Calculated properties

Ac3ScP2N6 (space group P-3m1) by r2SCAN → bulk modulus 131 GPa
CoCuO₃ (space group R3̄) by r2SCAN+U → bulk modulus 227 GPa
Al₂Zn (space group I4/mmm) by r2SCAN → bulk modulus 91 GPa
Bi₂F₈Ni (space group C2/m) by r2SCAN+U+rVV10 → bulk modulus 62 GPa
Ca₂La₃Rh₂ (space group C2/m) by r2SCAN → bulk modulus 33 GPa
N₆NbY₅ (space group C2/m) by r2SCAN → bulk modulus 190 GPa
Y2Rh3Si (space group R-3m) by r2SCAN → bulk modulus 154 GPa
YRh4Ag (space group F-43m) by r2SCAN → bulk modulus 175 GPa
Ni3Cr10O18 (space group P-3) by r2SCAN+U → bulk modulus 221 GPa
HfCu (space group P4/nmm) by r2SCAN → bulk modulus 136 GPa
La3Rh4Al2 (space group C2/m) by r2SCAN → bulk modulus 96 GPa
Co₄Y₅Zr₄ (space group I4/m) by r2SCAN → bulk modulus 72 GPa
Rb₂S₄TiZn (space group Fddd) by r2SCAN+rVV10 → bulk modulus 22 GPa
ordered Ba₀.₅Sr₀.₅Zn (space group R3m) by r2SCAN+rVV10 → bulk modulus 17 GPa
InS₂Se₂Ta₂ (space group Imm2) by r2SCAN → bulk modulus 49 GPa
AuHf₅Rh₆ (space group Immm) by r2SCAN → bulk modulus 197 GPa
BT2 (space group C2) by r2SCAN → bulk modulus 132 GPa
Sr2Mn3Sb2O2 (space group I4/mmm) by r2SCAN → bulk modulus 60 GPa
Cu₄NiPd₃ (space group P4/mmm) by r2SCAN → bulk modulus 176 GPa
gamma-lithium tetrathiophosphate by r2SCAN → bulk modulus 34 GPa
NbVMn2 (space group P4/mmm) by r2SCAN → bulk modulus 85 GPa
Ag₅Zr (space group C2/m) by r2SCAN → bulk modulus 106 GPa
Ga₃Mg₃Zr₂ (space group Pmmm) by r2SCAN → bulk modulus 83 GPa
Pr5GeSi2 (space group I4/mcm) by r2SCAN → bulk modulus 58 GPa